Computed values

dried amorphous SiO2, with strained, exposed Si and 1.4 free OH per nm², N atom (bonded to 2 C and Zr) of intact adsorbed ZrCp(NMe2)3, coverage 0.69 per nm²
functional: r²SCAN ΔSCF on r²SCAN+rVV10 geometries
remark: its lab check passed, but had no case like this; one small patch, and a learned potential made the glass; the surface is metastable, as it has a lower form; partly dissociated, with a bond stretched by over 18%; at best metastable, as a reacted form is lower
EB(N 1s) (adsorbate-free surface E_vac = 0, calibrated to one experimental line): 404.45 eV